compound, space group, system, functional, remark, result
AlGe2S5Sb, #156, -, DFT (LDA), doubtful: the gap is so narrow that the bands may be inverted, hole mass (harmonic mean over directions) 0.609 m_e
Ag2CuLiLu4S8, #8, "biaxial ε∥ = -1.5%, (001) plane", DFT-PBEsol, -, "hole mass (harmonic mean over directions) 0.523 m_e; energy relative to the unstrained cell 3.874 meV/atom; mean in-plane stress, positive in tension -1.985 GPa"
Ba3O9Ti2Zr, #25, +1.12% [100]/[010] shear strain, DFT-PBE, doubtful, hole mass (harmonic mean over directions) 1.373 m_e
BiNa6O8Sb, #3, -, DFT-PBEsol, doubtful, hole mass (harmonic mean over directions) 4.275 m_e
MgO7Zn6, #44, "biaxial ε∥ = +2%, (001) plane", DFT-PBE, -, "hole mass (harmonic mean over directions) 0.520 m_e; energy relative to the unstrained cell 2.932 meV/atom; mean in-plane stress, positive in tension 1.862 GPa"
HfO8TiZr2, #82, -, DFT-PBEsol, -, hole mass (harmonic mean over directions) 1.562 m_e
Al4GaIn3O12, #146, under 5 GPa, DFT-PBEsol, -, hole mass (harmonic mean over directions) 2.635 m_e
Cu4In3GaO8, P2/m, -, r2SCAN+D3(BJ), doubtful, hole mass (harmonic mean over directions) 2.854 m_e
AlInN4Sc2, #12, -, AM05, "doubtful: the k-points may have missed a band edge, or a crossing of bands", hole mass (harmonic mean over directions) 0.650 m_e
KLaO6Sn2, #123, -, DFT-PBE, doubtful, hole mass (harmonic mean over directions) 1.937 m_e
Ba2O6TiZr, #25, "biaxial ε∥ = -3%, (001) plane", DFT-PBEsol, doubtful, hole mass (harmonic mean over directions) 1.317 m_e; energy relative to the unstrained cell 26.94 meV/atom
InAl3P2As2, R3m, -, DFT-PBE, -, hole mass (harmonic mean over directions) 0.273 m_e
LaNaO6Zr2, #25, under 6 GPa, DFT-PBE, doubtful, hole mass (harmonic mean over directions) 1.868 m_e
Ga2O6SrTi, #155, with the lattice vectors of SrAl2TiO6, AM05, doubtful, hole mass (harmonic mean over directions) 2.032 m_e
Ca6O4SSe, #164, -, DFT-PBEsol, -, hole mass (harmonic mean over directions) 0.552 m_e
Al2GaInO6, #8, -, GLLB-SC, doubtful, hole mass (harmonic mean over directions) 1.481 m_e
Ba4SbScSe10Y2, #8, -, DFT (LDA), -, hole mass (harmonic mean over directions) 1.979 m_e
MoS2Se2W, #8, -, PBE+D3(BJ), -, hole mass (harmonic mean over directions) 0.764 m_e
GeSi10Sn, #8, "(001) biaxial strain, ε∥ = +2.4%, ε⊥ = 0", DFT-PBEsol, doubtful: the gap is so narrow that the bands may be inverted, hole mass (harmonic mean over directions) 0.181 m_e
β-quartz silicon(IV) oxide, -, under uniaxial strain of +1% in the [1-100] direction, PBE+D3(BJ), doubtful, hole mass (harmonic mean over directions) 2.458 m_e
tetragonal gamma-lithium aluminium oxide, -, -, optB88-vdW, -, hole mass (harmonic mean over directions) 2.568 m_e
HfO8Si2Zr, #119, -, DFT-PBE, -, hole mass (harmonic mean over directions) 2.485 m_e
Al2InN5Sc2, #166, "(0001) biaxial strain, ε∥ = +4.5%, ε⊥ = 0", DFT-PBEsol, -, "hole mass (harmonic mean over directions) 0.599 m_e; energy relative to the unstrained cell 65.03 meV/atom; mean in-plane stress, positive in tension 20.60 GPa"
WMoSe2Te2, P3m1, -1.5% uniaxial strain along [11-20], rev-vdW-DF2, -, "hole mass (harmonic mean over directions) 1.276 m_e; energy relative to the unstrained cell 2.532 meV/atom; uniaxial stress, positive in tension -2.343 GPa"